At the r2SCAN+SOC level, a (10-10)-oriented surface of PtB (platinum monoboride) (P-3m1) (13.3 Å film) shows a surface energy γ of 1.6 J/m². According to WC, a (1 0 0)-oriented surface of Au$_{4}$Cu$_{3}$ (I4/mmm) (7.3 Å film) (remark: doubtful: it includes the strain energy of another functional's geometry) has a surface energy γ of 1.6 J/m². At the DFT (LDA) level, a (0 1 0)-oriented surface of TiSiO$_{4}$ (titanium orthosilicate) (P2$_{1}$/c) (8.8 Å film) (remark: doubtful: it includes the strain energy of another functional's geometry) shows a surface energy γ of 1.2 J/m². At the PET-MAD-S 1.6 (machine-learned potential) level, a (1 1 0)-oriented surface of LaAuSn (F-43m) (7.3 Å film) shows a surface energy γ of 1.1 J/m². According to DFT-PBEsol, the (100) surface of Pd5Ni2 (I4/mmm) (5.4 Å film) has a surface energy γ of 2.1 J/m². According to DFT-r2SCAN, a (1 0 0)-oriented surface of Zr$_{2}$PdSe$_{6}$ (C2/m) (9.9 Å film) has a surface energy γ of 0.5 J/m². According to DFT-PBEsol, a (1 0 0)-oriented surface of Ti$_{2}$Ni (I4/mcm) (11.9 Å film) has a surface energy γ of 2.3 J/m². At the MACE-MPA-0 (machine-learned potential) level, a (1 1 0)-oriented surface of GaSn$_{2}$Sb (I-42d) (4.5 Å film) shows a surface energy γ of 0.4 J/m².